{"compound": "BaSn2O3", "space_group": "#15", "system": "Sn-site Sb (SbSn)", "method": "DFT-HSE06", "remark": "further charges may be stable", "(+/0) CTL above the VBM [eV]": 1.33, "(+/0) CTL below the CBM [eV]": 0.39}
{"compound": "BiInS3", "space_group": "#62", "system": "antisite Bi on the In sublattice (BiIn)", "method": "r2SCAN+rVV10 with HSE06 band edges", "remark": "further charges may be stable", "(2+/+) CTL above the VBM [eV]": 0.35, "(2+/+) CTL below the CBM [eV]": 1.82, "(+/0) CTL above the VBM [eV]": 0.59, "(+/0) CTL below the CBM [eV]": 1.58}
{"compound": "Sn3GeTe4(001) surface", "space_group": "#123", "system": "terminated by SnTe over SnTe and GeTe and, on the other side, terminated by SnTe over GeTe", "method": "r2SCAN+rVV10", "average surface energy of the two slab faces [J m-2]": 0.34, "mean direction-averaged surface stress (tensile positive) [N/m]": -0.1}
{"compound": "In3GaO6", "space_group": "#148", "system": "antisite Ga on the In sublattice (GaIn)", "method": "DFT-HSE06", "(2+/0) CTL above the VBM [eV]": 0.74, "(2+/0) CTL below the CBM [eV]": 2.26}
{"compound": "spinel MgGa2O4", "space_group": "Fd-3m", "system": "(100) surface, ending in half a plane of Mg over 2 O, from the bulk band edges", "method": "DFT-HSE06", "E_vac − E_VBM [eV]": 7.65}
{"compound": "stannite-type Cu2MgSnS4", "system": "Cu-site Zn (ZnCu), Δμ at the growth limit of lowest defect ΔHf", "method": "r2SCAN with HSE06 band edges", "remark": "further charges may be stable", "E_form (EF at midgap) [eV]": 0.39}
{"compound": "wurtzite ZnO", "system": "Al–Ga defect pair (AlZn–GaZn)", "method": "DFT-HSE06", "Eb for EF at the VBM (positive if bound) [eV]": -0.59, "Eb for EF at midgap (positive if bound) [eV]": -0.59, "Eb for EF at the CBM (positive if bound) [eV]": -0.59, "Eb for neutral defects (positive if bound) [eV]": -0.59}
{"compound": "TiSn3O8", "space_group": "Immm", "system": "interstitial H", "method": "r2SCAN with HSE06 band edges", "remark": "further charges may be stable", "300 K emission peak width (FWHM) for capture of a VBM hole by the 0 charge state [eV]": 0.61}
{"compound": "Y3ScO6", "space_group": "#206", "system": "native Sc interstitial (Sc(i))", "method": "r2SCAN with HSE06 band edges", "300 K emission peak width (FWHM) for capture of a VBM hole by the +2 charge state [eV]": 0.60}
{"compound": "wurtzite GaSb", "system": "Ga-site Zn (ZnGa)", "method": "r2SCAN+rVV10 with HSE06 band edges", "(0/-) CTL above the VBM [eV]": 0.02, "(0/-) CTL below the CBM [eV]": 0.72, "lab value": "GaSb (F-43m): defect level above the valence band 0.037 eV (for Zn, acceptor), defect level above the valence band 0.024 eV (for Zn, acceptor)"}
{"compound": "Mg2CdS3", "space_group": "Fdd2", "system": "Ni on Mg's site, site 8a at 0 0 0", "method": "DFT-HSE06", "(+/0) CTL above the VBM [eV]": 0.34, "(+/0) CTL below the CBM [eV]": 3.23, "(0/-) CTL above the VBM [eV]": 3.01, "(0/-) CTL below the CBM [eV]": 0.57}
{"compound": "La2Pt3CuSi4", "space_group": "P-4m2", "system": "(001) surface, ending in half a plane of La over Si and, on the other side, ending in half a plane of La over Pt", "method": "DFT-r2SCAN", "average surface energy of the two slab faces [J m-2]": 1.65, "mean direction-averaged surface stress (tensile positive) [N/m]": 0.9}